Calculated properties

| crystal | symmetry | theory | result |
|---|---|---|---|
| Ca2Ni4PtAs3 | P-4m2 | r2SCAN | nearest neighbours (Ni–As) 2.29 Å; nearest neighbours (Ni–Pt) 2.44 Å; nearest neighbours (Ca–Ni) 3.07 Å |
| La$_2$Pd$_3$AgSn$_4$ | P-4m2 | r2SCAN | nearest neighbours (Pd–Sn) 2.62 Å; nearest neighbours (Ag–Sn) 2.72 Å; nearest neighbours (La–Sn) 3.47 Å |
| RbLiB$_2$Br$_8$ | R-3 | r2SCAN+rVV10 | nearest neighbours (B–Br) 2.01 Å; nearest neighbours (Li–Br) 2.77 Å; nearest neighbours (Rb–Br) 3.66 Å |
| Cr$_4$N | I4$_1$md | r2SCAN | nearest neighbours (Cr–N) 1.92 Å |
| LaAgTe2 | P2/m | r2SCAN+rVV10 | nearest neighbours (Ag–Te) 2.81 Å; nearest neighbours (La–Te) 3.18 Å |
| BaSrIn$_4$ | P-6m2 | r2SCAN | nearest neighbours (In–In) 3.05 Å; nearest neighbours (Sr–In) 3.37 Å; nearest neighbours (Ba–In) 3.45 Å |
| NbCoAl | Amm2 | r2SCAN | nearest neighbours (Co–Co) 2.38 Å; nearest neighbours (Co–Al) 2.40 Å; nearest neighbours (Nb–Co) 2.73 Å; nearest neighbours (Nb–Nb) 2.80 Å |
| Ni(C$_2$H$_8$N$_2$)(C$_2$O$_4$) | C2/m | r2SCAN+rVV10 | nearest neighbours (N–H) 1.02 Å; nearest neighbours (H–C) 1.09 Å; nearest neighbours (C–O) 1.26 Å; nearest neighbours (Ni–O) 2.07 Å |